Calculated properties

- Ni$_{20}$Mg$_3$P$_6$ (space group Fm$\bar{3}$m): r2SCAN, quasi-harmonic to first order mean linear thermal expansion coefficient at room temperature from r2SCAN 11.3 ppm/°C, mean linear CTE (300–1000 K, r2SCAN) 12.4 ppm/°C, average Grüneisen parameter at room temperature (r2SCAN) 1.92, thermal pressure coefficient αK_T at room temperature calculated with r²SCAN 6.17 MPa/K
- Cd$_3$MgNaP$_3$ (space group Cm): DFT-r2SCAN net magnetization 0.00 μB/atom
- FeLaO$_4$ (space group I4$_1$/amd): r2SCAN+U, averaged at 300 K average effective mass of holes 1.32 m_e
- ZnPtY (space group Pnma): r2SCAN+rVV10 ρ 10.11 g/cm3, signed distance to the hull of all other phases (positive above) -68 meV per atom, cohesive energy (E$_{coh}$) 5.07 eV atom⁻¹, Fermi-level density of states 0.48 per eV per atom
- Li$_2$SeCl$_6$ (space group C2): r2SCAN+rVV10 ρ 2.53 g/cm3, cohesive energy (E$_{coh}$) 2.73 eV atom⁻¹
- Tl$_2$GeF$_6$ (space group P$\bar{3}$m1): r2SCAN+rVV10 average volume per atom 15.3 A^3/atom
- K4BeP2 (space group R-3m): DFT-r2SCAN ρ 1.68 g/cm3, signed distance to the hull of all other phases (positive above) -64 meV per atom, cohesive energy (E$_{coh}$) 2.52 eV atom⁻¹
- GdCN$_2$F (space group Cmcm): DFT-r2SCAN average volume per atom 12.1 A^3/atom
- GeSi2O6 (space group C2), temperature: 300: DFT-r2SCAN lattice thermal conductivity along the most conductive direction at room temperature (BTE, r2SCAN) 10.11 W/(m·K), 300 K lattice thermal conductivity (LTC) in the lowest-κ direction from r2SCAN Boltzmann transport calculations 5.00 W/(m·K), ratio of maximum to minimum directional lattice thermal conductivity at room temperature from the Boltzmann transport equation with the r2SCAN functional 2.02, lattice contribution to the thermal conductivity at room temperature (directional average, single isotope per element, r2SCAN + BTE) 6.95 W/(m·K), mean phonon Γ/ω (r2SCAN, 300 K) 1.7 %, proportion of κ$_L$ due to wave-like phonon tunnelling at room temperature (Boltzmann equation, r2SCAN) 4 %
- beta-SnSe: optB86b-vdW net magnetization 0.00 μB/atom
- Be$_4$Pd$_3$Rh (space group Im$\bar{3}$m): DFT-r2SCAN net magnetization 0.00 μB/atom
- VTh$_2$N$_3$ (space group Immm): r2SCAN+rVV10 maximum local moment m$_{max}$ 1.23 μB, net magnetization 0.00 T, abs((N_↑ − N_↓)/(N_↑ + N_↓)) at E$_F$ 0.0 %, E(lowest non-FM order) − E(FM) -85 meV per magnetic atom